scandium-doped wurtzite AlN (8.33% of cation sites), (0001) film biaxially strained by 0%, one Al44Sc4N48 SQS, P reversal in 48 f.u., lowest path found, path unconstrained; HSE06 on r2SCAN+rVV10 geometries; computed energy band gap (at the transition state) 4.93 eV
stepped Si(001)-(2×1) with rebonded SB steps, H-terminated except at the reaction site, reaction CH3* + H* → CH4(g) (recombinative desorption) at the two atoms of the upper terrace's last dimer (Si-CH3 and Ge-H), cell cross-section 4.73 nm² parallel to the surface; HSE06-D3(BJ)//r2SCAN+rVV10 with a ωB97M-V cluster correction (remark: not checked against measurements); energy change of reaction, final state = separated products 1.69 eV; ΔE_rxn (adsorbed products, before desorption) 1.50 eV; ΔE_des of the gaseous product 0.19 eV
C–Os pair (neutral atoms, isolated), lowest state identified, spin-unrestricted SCF; scalar-relativistic r2SCAN; N_α − N_β at R = 0.5 Å 0.00; N_α − N_β at R = 0.6 Å 0.00; N_α − N_β at R = 0.9 Å 0.00; N_α − N_β at R = 1 Å 0.00; N_α − N_β at R = 1.1 Å 2; N_α − N_β at R = 1.2 Å 2
bare TiN(100), C atom (bonded to 3 H and Si; one of 3 alike) of intact adsorbed SiMe3(NMe2), coverage 0.86 per nm²; PBEsol ΔSCF on r2SCAN+rVV10 geometries (remark: not checked against measurements; the hole is probably overscreened in this small cell); shift in carbon 1s binding energy, after adding the work function of the surface without adsorbate, from that of C bonded to 3 H and one Si in N,N-dimethyltrimethylsilylamine vapour -1.30 eV
Ni(110) surface carrying 1.5 adsorbed hydrogen atoms per nm², with no termination before adsorption, removal of one surface atom as Ni(g), simulation cell with a 0.68 nm² cross-section parallel to the surface; RPBE//r2SCAN+rVV10 (remark: not checked against measurements; an upper bound; its electronic state is in doubt); ΔE_removal at the most favorable site found, with any ligands drawn from the surface 4.43 eV
SiCl3OCH(CH2N(CH3)2)(CH3) on Si-terminated NiSi2(111); optB88-vdW//rev-vdW-DF2 (remark: the same calculation in rev-vdW-DF2 missed its lab check); chemisorption or physisorption energy (negative if bound) -1.27 eV; formation energy (against CH4(g), NH3(g), H2O(g), SiH4(g), HCl(g) and H2(g)) -0.30 eV
bare ruthenium(0001) versus amorphous HfO2, OH coverage 6.7 nm⁻², initial uptake of bis(ethylcyclopentadienyl)ruthenium after the inhibitor 3-hexyne (100 Pa; a full layer wherever it stays), under 10 Pa of precursor; transition-state theory on rev-vdW-DF2//r2SCAN+rVV10 (no better than guessing on published processes) (remark: this method missed its lab check on sticking probabilities; first steps on ideal surfaces, not a film's selectivity; one patch of a glass that a learned potential made; this approach missed its lab check on selectivity; uptake on Ru(0001) is rough); log10[uptake rate on Ru(0001) / uptake rate on HfO2] at 150 °C -3.0; log10[uptake rate on Ru(0001) / uptake rate on HfO2] at 250 °C -2.8; log10[uptake rate on Ru(0001) / uptake rate on HfO2] at 350 °C -2.3
H3PO4-assisted hydrolysis of the Si–N bond in the silicon nitride cluster model Si(OH)3-N(SiH3)2 in aqueous solution, 3 added explicit waters, c(etchant) = 1 mol/L, along the associative path; r2SCAN-D4/SMD//B3LYP-D4 (remark: this method missed its lab check; ωB97M-V's Si-N barriers are far below those from measured etch rates); largest free energy barrier at 25 °C measured from the reactants or any preceding minimum 73.1 kJ mol⁻¹; log10 of the Eyring rate constant per bond (s⁻¹) at 25 °C and 1 M etchant 0.0
bare Cu(111), ordered monolayer of the carboxylic acid C19H38O2 (R-COOH → RCOO* + ½ H2, R = octadecyl), 5.21 molecules per nm², 2 per cell; rev-vdW-DF2 (remark: not checked against measurements); grafting energy per molecule from the vapour onto the ungrafted surface (favourable when negative) -2.08 eV; areal reaction energy ΔE/A (uncoated surface and gas as reference, ΔE < 0 favorable) -10.8 eV/nm²; φ (uncoated substrate) 5.07 eV
gas-phase dissociation SiF3(SMe) → SiF3 + SMe; r2SCAN-D4//ωB97X-D3(BJ) (remark: not checked against measurements); D_0 3.81 eV
non-crystalline In–Ga–Zn oxide with [In]:[Ga]:[Zn] = 10:1:1, In atom (bonded to 6 O at 2.08 to 2.52 Å), quenched, defect-free, sample ID 3; r2SCAN meta-GGA (remark: such values missed their lab check, which had only other elements; a learned potential made the glass); ¹¹⁵In C_Q -233 MHz; asymmetry parameter η of the electric field gradient tensor 0.55
cluster of 4 Ta atoms on a WS2 monolayer; r2SCAN+rVV10 (remark: this method missed its lab check; reactions weren't searched for, so a lower one may exist); relative energy of the surface-bond-cleaving geometry versus the lowest-lying intact geometry -4.17 eV
CHCHCHCCH(ads) → CHCHCHC(ads) + CH(ads) on CoSi2(111) with Si termination; harmonic transition-state theory on RPBE//rev-vdW-DF2 (remark: the surface itself rearranges); log10(k_1/s⁻¹), forward step, T = 200 °C -9.3; log10(k_1/s⁻¹), forward step, T = 300 °C -5.4; log10(k_1/s⁻¹), forward step, T = 400 °C -2.6; log10(k_rev/s⁻¹) at 300 °C, per site at unit coverages 7.6
surface reaction HCOOH_ads → COOH_ads + H_ads on single-crystal Mo(111); rev-vdW-DF2 (remark: not checked against measurements); reaction energy relative to isolated adsorbed species, without coadsorbate interactions -0.33 eV
removal of one chlorine atom from an isolated RuFCl molecule to leave RuF; CCSD(T)//ωB97X-D3(BJ) (remark: not checked against measurements); D_0 4.37 eV
pristine GaN (10-10) facet, C atom (in C2H3O2; bonded to 2 O and C) of reacted acetic acid (split into C2H3O2 (on Ga) and H (on N)), adsorbed at a surface density of 1.01 × 10¹⁴ per cm²; r2SCAN ΔSCF on r2SCAN+rVV10 geometries (remark: not checked against measurements; other products may be lower); initial-state C 1s CLS vs. C with 2 O and one C as nearest neighbors in AcOH vapor 1.07 eV
the reaction Ru(C2H5)* → Ru(C2H4)* + H* on Ru(10-11); RPBE//rev-vdW-DF2 (remark: this method puts whole depositions too far uphill); reaction energy relative to isolated adsorbed species, without coadsorbate interactions -0.10 eV
the gas-phase dissociative ionization e⁻ + HfFCl → HfCl + F⁺ + 2 e⁻; r2SCAN-D4//ωB97X-D3(BJ) (remark: not checked against measurements); thermodynamic threshold energy at 0 K 24.51 eV
amorphous Ga-Zn oxide (Ga:Zn = 1:1), O atom (bonded to 2 Ga and 1 Zn at 1.82 to 1.98 Å) (the higher in coupling of 2 such), defect-free, quenched sample 2; r2SCAN with semicore states (remark: such values missed their lab check; a learned potential made the glass); oxygen-17 quadrupolar coupling C_Q 5.51 MHz
(101) surface of α-cristobalite SiO2 with a single-silanol density of 4.9 nm⁻², Cl atom (bonded to Al; accepting an H bond from O) of intact adsorbed AlCl, adsorbed at a surface density of 0.61 × 10¹⁴ per cm²; PBEsol ΔSCF on r2SCAN+rVV10 geometries (remark: its lab check passed, but had no case like this; at best metastable, as a reacted form is lower); E_B(Cl 2p3/2) (adsorbate-free surface E_vac = 0, calibrated to one experimental line) 204.15 eV
inward diffusion of N at the ferromagnetic Co(0001) surface, 2.1 N/nm², most stable surface site → most stable subsurface site within the top 2.15 Å; BEEF-vdW on rescaled rev-vdW-DF2 geometries; overall activation energy (no ZPE) 1.54 eV
gaseous Si(vinyl)F3; PBE0-D3(BJ); Si-L bond length (L bound through C) 1.824 Å; Si-L bond length (L bound through F) 1.577 Å; partial charge on the central Si from IAO population analysis 1.93 e; atoms-in-molecules (AIM) charge of the central Si atom 3.22 e
the reaction Pt(CH3)(cod)* → Pt(cod)* + CH3* on Si-terminated PtSi(011) (axes b < a < c), cod: 1,5-cyclooctadiene; harmonic transition-state theory on RPBE//rev-vdW-DF2; log10(k_1/s⁻¹), forward step, T = 200 °C 8.2; log10(k_1/s⁻¹), forward step, T = 300 °C 8.9; log10(k_1/s⁻¹), forward step, T = 400 °C 9.4; log10(k_rev/s⁻¹) at 300 °C, per site at unit coverages -7.6
(001)-oriented polar orthorhombic Hf0.5Zr0.5O2 (space group Pca2_1) between short-circuited titanium-terminated TiN(111) electrodes, 8 cation planes thick, ordered alloy, rock-salt TiN strained to fit the film, abrupt single-domain model, polarization counted from cubic fluorite, with Ti in place of all the outermost cations at its top interface; TASK on r2SCAN+rVV10 geometries (remark: not checked against measurements; sensitive to spin); difference in electron barrier height averaged over both contacts (upward minus downward polarisation) -0.17 eV
polar tetragonal (P4mm) BaTiO3(001) slab between the (001) faces of two short-circuited platinum electrodes, 9 cation planes thick, ending in TiO2, fcc Pt strained to fit the film, abrupt single-domain model, polarity named as it started; PBEsol on r2SCAN+rVV10 geometries (remark: not checked against measurements; the film is so thin that its interfaces distort its middle; the film lost most of its polarization as it relaxed; carriers spilled into the film in r2SCAN+rVV10, so barriers and fields reflect a pinned band edge, not the interface); E_z in the film (+z along the out-of-plane polarization) -0.3 MV/cm
the gas-phase reaction SiH3Me + NH3 → SiH2Me(NH2) + H2; r2SCAN-D4//PBE0-D3(BJ); ΔH_298K for the reaction -39.0 kJ mol⁻¹
freestanding rutile-type TiO2 (P42/mnm) nanosheet with (100) faces and a thickness of 2 cation layers, bare surfaces; HSE06 on r2SCAN+rVV10 geometries (remark: not checked against measurements; the film left that phase as it relaxed, and what it became depends on the search; these methods wrongly put other TiO2 phases below rutile); relative energy with respect to the bulk rutile phase (P42/mnm) 584.1 meV per cation
tungsten disilicide (No. 139), C11b structure, (110)[1-11] shear, all other stress components relaxed; r2SCAN meta-GGA; τ_true at shear strain γ = 1.4% 2.88 GPa; τ_true at shear strain γ = 3.5% 7.12 GPa; τ_true at shear strain γ = 7% 13.8 GPa; τ_true at shear strain γ = 10.5% 19.7 GPa; τ_true at shear strain γ = 14% 24.4 GPa; τ_true at shear strain γ = 17.5% 27.9 GPa
clean Si(001)-2×1, with one Sb atom just under the site, reaction AsH3(g) → AsH2* + H* (dissociative adsorption) at the two atoms of one dimer (bare Si and bare Si), 2.36 nm² cell; RPBE//r2SCAN+rVV10 (remark: r2SCAN+rVV10 missed its lab check on barriers; its electronic state is in doubt); activation barrier from the adsorbed state 0.62 eV; relative energy of the transition state (zero = separated reactants) 0.22 eV; reverse activation barrier E_a(rev) 1.84 eV
Ca–Mo pair (neutral atoms, isolated), lowest-energy state found, zero impact parameter, as a function of c.m. collision energy; scalar-relativistic PBE0 (remark: not checked against measurements); turning-point distance for a collision energy of 1 eV 2.194 Å; turning-point distance for a collision energy of 3 eV 1.854 Å; turning-point distance for a collision energy of 10 eV 1.560 Å; turning-point distance for a collision energy of 30 eV 1.320 Å; turning-point distance for a collision energy of 100 eV 1.041 Å; turning-point distance for a collision energy of 300 eV 0.807 Å
reduced-density amorphous InGaZnO4 (ρ = 5.53 g cm⁻³), O atom (of a hydroxyl; neighbours In at 2.10 Å (which has 5 O), In at 2.10 Å (6 O); H at 0.990 Å; 0.99 Å from the defect) at interstitial H (charge +1; as a hydroxyl; nearest metals Ga at 2.5 Å, In at 2.7 Å, In at 2.7 Å, In at 2.8 Å and Zn at 3.1 Å); HSE06 ΔSCF on r2SCAN geometries (remark: a learned potential made the glass; without the cell's charged background, about 0.2 eV higher per unit of positive charge); O 1s core-level binding energy shift relative to the O average in the defect-free film 0.89 eV
gallium-doped wurtzite Al0.83Sc0.17N (8.33% of cation sites), relaxed lattice parameters and positions (zero stress), one Al36Sc8Ga4N48 SQS, no configurational averaging; r2SCAN meta-GGA; longitudinal wave velocity along the c axis at constant electric displacement 9.57 km s⁻¹